At the DD-PBE0 level, self-trapped holes (a peroxide at charge +2) in amorphous Ga-Zn oxide (Ga:Zn = 5:1) (on atoms within a few Å of an O site at the top of the valence band, originally bonded to Ga at 1.86 Å, Zn at 1.96 Å, Zn at 1.97 Å, Ga at 2.14 Å) (remark: a learned potential made the glass; not checked against measurements, and a related check on crystals missed; one site in one model) shows a transition level below conduction band (+2/0) of 2.99 eV and a transition level above valence band (+2/0) of 1.70 eV.